Computed values

## YbAg2(001) surface (#139), top layer Ag, then Yb
DFT (r2SCAN) results
outward shift δz of outer Ag atoms with respect to mid-slab: -0.02 Å

## SrGa2O4(010) surface (#40), top layer Sr2O2, then Ga2O2, from the bulk band edges
hybrid DFT (HSE06) results
conduction band minimum below the vacuum level: 1.93 eV

## m-ZrO2, pair made of an interstitial F atom and a substitutional Sc impurity at the Zr site
hybrid DFT (HSE06) results
remark: Sc_Zr–F_i(0) can rearrange into a lower defect; the host may rearrange around Sc_Zr–F_i(0); Sc_Zr–F_i can rearrange into a lower defect
defect magnetic moment μ in the q = 0 state: 0 μB

## ordered ZnSe0.875S0.125 (#216)
DFT (r2SCAN) results
formation energy relative to the convex hull: 5 meV per atom
cohesive energy E_c: 2.89 eV per atom
mass density: 5.15 g/cm3